At the DD-PBE0 level, oxygen vacancy (V_O) in a-Ga2O3 (Fermi energy at E_C, chemical potential set by ½O2) (remark: a learned potential made the glass; not checked against measurements) shows a standard deviation among samples of the sum E_f(most stable site) + long-range E_m, charge +2 of 0.31 eV.